| compound | case | method | remark | result |
|---|---|---|---|---|
| O3 on α-cristobalite SiO2 (101) with 4.9 Si-H groups per square nanometre | molecular adsorption, coverage 0.61 nm⁻² | ωB97M-V//r²SCAN+rVV10 | not checked against measurements; at best metastable, as a reacted form is lower in r2SCAN+rVV10 | adsorption energy, defined as E(adsorbate/surface) − E(surface) − E(free adsorbate) -0.22 eV |
| HI_ad on the molybdenum (110) facet already bearing Cp ligands at a surface density of 2.3 nm⁻² | periodic surface cell of 1.75 square nanometres | RPBE//rev-vdW-DF2 | the same calculation in rev-vdW-DF2 missed its lab check on clean surfaces | energy of adsorption (negative = exothermic) 0.01 eV |
| TiF4 on C2H5-covered, Al-terminated Al3Ti(110) (C2H5 coverage 5.7 nm⁻²) | periodic surface cell of 1.4 square nanometres | RPBE//rev-vdW-DF2 | the same calculation in rev-vdW-DF2 missed its lab check on clean surfaces; the surface itself rearranges; the layer rearranges into a higher form than its reference, and a lower one may exist; an adsorbed state may be short-lived | energy of adsorption (negative = exothermic) 1.35 eV; ΔE_ads relative to the clean surface (positive = weaker adsorption) 2.59 eV |
| aniline adsorbed on bare tetragonal SrTiO3(001), TiO2-ended | molecular adsorption, coverage 0.83 nm⁻² | HSE06-D3//r²SCAN+rVV10 | the real surface's reconstruction is left out | adsorption energy, defined as E(adsorbate/surface) − E(surface) − E(free adsorbate) -1.71 eV |
| SiMe3(NMe2) adsorbed on diamond(111), with one H on each top C atom | molecular adsorption, coverage 1.14 nm⁻² | ωB97M-V//r²SCAN+rVV10 | not checked against measurements | adsorption energy, defined as E(adsorbate/surface) − E(surface) − E(free adsorbate) -0.62 eV |
| atomic I adsorbed on Ir(111) precovered with 1.9 (MeCp) per nm² | periodic surface cell of 1.61 square nanometres | r²SCAN+rVV10//rev-vdW-DF2 | the same calculation in rev-vdW-DF2 missed its lab check on clean surfaces | energy of adsorption (negative = exothermic) -3.13 eV |
| MoCl5 adsorbed on GaN(0001) with OH on 3/4 of the top Ga atoms and H2O on the remaining 1/4 | molecular adsorption, coverage 0.95 nm⁻² | ωB97M-V//r²SCAN+rVV10 | not checked against measurements; the slab has an unscreened polarization field; the surface is metastable, as it has a lower form; at best metastable, as a reacted form is lower in r2SCAN+rVV10; a bond of the surface opens | adsorption energy, defined as E(adsorbate/surface) − E(surface) − E(free adsorbate) -1.68 eV |
| hydroxylated MgO(111) carrying 13.1 bridging OH per square nanometre, with adsorbed NH2 | molecular adsorption, coverage 1.09 nm⁻² | rev-vdW-DF2//r²SCAN+rVV10 | not checked against measurements | adsorption energy, defined as E(adsorbate/surface) − E(surface) − E(free adsorbate) -0.28 eV |
| Si3H8/PF3-covered δ-Ni2Si(100) (b < a < c, Ni-terminated, 2.9 PF3/nm²) | periodic surface cell of 1.05 square nanometres | r²SCAN+rVV10//rev-vdW-DF2 | the same calculation in rev-vdW-DF2 missed its lab check on clean surfaces; the layer rearranges into a higher form than its reference, and a lower one may exist; an adsorbate has partly split; it may split as it lands | energy of adsorption (negative = exothermic) -3.42 eV; ΔE_ads relative to the clean surface (positive = weaker adsorption) 0.52 eV |
| PH3 on bare Si(111)-(2×2) featuring adatoms and rest atoms | molecular adsorption, coverage 0.65 nm⁻² | rev-vdW-DF2//r²SCAN+rVV10 | the same calculation in r2SCAN+rVV10 missed its lab check; the gap nearly closes, so it's sensitive to the cell and method | adsorption energy, defined as E(adsorbate/surface) − E(surface) − E(free adsorbate) -0.39 eV |
| Ru(C6H6)(chd) adsorbed on Al-terminated RuAl(100) precovered with 4.3 C2H5 per nm² | 1.61 nm² cell, chd: 1,3-cyclohexadiene | rev-vdW-DF2 | this method missed its lab check on clean surfaces | energy of adsorption (negative = exothermic) -0.52 eV; ΔE_ads relative to the clean surface (positive = weaker adsorption) 0.11 eV |
| hexafluoroacetylacetone (enol) adsorbed on β-Si3N4(0001) with 6.0 OH and 6.0 NH per nm² | molecular adsorption, coverage 0.67 nm⁻² | RPBE-D3//r²SCAN+rVV10 | not checked against measurements; the surface is metastable, as it has a lower form | adsorption energy, defined as E(adsorbate/surface) − E(surface) − E(free adsorbate) -0.53 eV |
| pyridine adsorbed on fluorinated α-Al2O3(1-102), with 8.2 terminal F and 8.2 bridging F per nm² | molecular adsorption, coverage 0.82 nm⁻² | rev-vdW-DF2//r²SCAN+rVV10 | not checked against measurements; the surface is metastable, as it has a lower form; a bond of the surface opens | adsorption energy, defined as E(adsorbate/surface) − E(surface) − E(free adsorbate) -2.38 eV |
| cyclic adsorbate cyclo[CH2CH2CH2CH2CH2CH2CHCH] on a Rh(100) slab | - | r²SCAN+rVV10//rev-vdW-DF2 | the same calculation in rev-vdW-DF2 missed its lab check | energy of adsorption (negative = exothermic) -2.27 eV; E_form using CH4 gas and H2 gas as references 5.47 eV |
| SiH3CH3 on CH3O-covered, Si-terminated NbSi2(10-12) (CH3O coverage 7.8 nm⁻²) | periodic surface cell of 1.53 square nanometres | rev-vdW-DF2 | this method missed its lab check on clean surfaces; the surface itself rearranges; an adsorbed state may be short-lived | energy of adsorption (negative = exothermic) -0.25 eV |
| MoF6 adsorbed at the hydroxylated (111) facet of bixbyite-structured In2O3 bearing 3.4 bridging OH groups per nm² | molecular adsorption, coverage 0.56 nm⁻² | HSE06-D3//r²SCAN+rVV10 | not checked against measurements; at best metastable, as a reacted form is lower in r2SCAN+rVV10; a bond of the surface opens | adsorption energy, defined as E(adsorbate/surface) − E(surface) − E(free adsorbate) -2.05 eV |
| RuF5 adsorbed on Ru/Si-terminated CsCl-type RuSi(110) precovered with 16.5 Ru per nm² | periodic surface cell of 0.97 square nanometres | r²SCAN+rVV10//rev-vdW-DF2 | the same calculation in rev-vdW-DF2 missed its lab check on clean surfaces; the program warned about an electronic state; it may split as it lands | energy of adsorption (negative = exothermic) -5.87 eV |
| dicobalt hexacarbonyl tert-butylacetylene adsorbed on bare GaAs(110) | molecular adsorption, coverage 0.74 nm⁻² | HSE06-D3//r²SCAN+rVV10 | the same calculation in r2SCAN+rVV10 missed its lab check | adsorption energy, defined as E(adsorbate/surface) − E(surface) − E(free adsorbate) -1.03 eV |
| Ru(acac)2(CO)2 adsorbed on Ru(10-15) precovered with 5.9 O per nm² | 1.69 nm² cell, acac: acetylacetonate | rev-vdW-DF2 | this method missed its lab check on clean surfaces; the layer rearranges into a higher form than its reference, and a lower one may exist; the search may have missed a lower arrangement of the layer | energy of adsorption (negative = exothermic) -1.99 eV |
| MoO2Br/Mo3Si(110) (Si-terminated, Si precoverage 17.7 nm⁻²) | periodic surface cell of 1.35 square nanometres | rev-vdW-DF2 | this method missed its lab check on clean surfaces; the surface itself rearranges; the search may have missed a lower arrangement of the layer | energy of adsorption (negative = exothermic) -3.79 eV |
| H2 adsorbed on Si-terminated IrSi(011) (axes b < a < c) precovered with 7.6 Si per nm² | periodic surface cell of 1.57 square nanometres | optB88-vdW//rev-vdW-DF2 | the same calculation in rev-vdW-DF2 missed its lab check on clean surfaces | energy of adsorption (negative = exothermic) -0.09 eV; ΔE_ads relative to the clean surface (positive = weaker adsorption) -0.03 eV |
| SiMe3(NHSiMe3) adsorbed on chlorinated monoclinic HfO2(-111), with 2.3 terminal Cl and 6.9 bridging Cl per nm² | coverage 0.76 per nm², intact | r²SCAN+rVV10 | not checked against measurements | adsorption energy, defined as E(adsorbate/surface) − E(surface) − E(free adsorbate) -0.57 eV |
| SiMe3Cl adsorbed on a free monolayer of MoSe2 | molecular adsorption, coverage 0.66 nm⁻² | rev-vdW-DF2//r²SCAN+rVV10 | not checked against measurements | adsorption energy, defined as E(adsorbate/surface) − E(surface) − E(free adsorbate) -0.35 eV |
| atomic Cl adsorbed on Si-terminated tetragonal MoSi2(112) precovered with 16.9 F per nm² | 1.24 nm² cell | r²SCAN+rVV10//rev-vdW-DF2 | the same calculation in rev-vdW-DF2 missed its lab check on clean surfaces; the surface itself rearranges; the layer rearranges into a higher form than its reference, and a lower one may exist; the layer has a lower arrangement that the search missed; may include a further rebuilding of the surface | energy of adsorption (negative = exothermic) -2.59 eV; ΔE_ads relative to the clean surface (positive = weaker adsorption) 1.29 eV |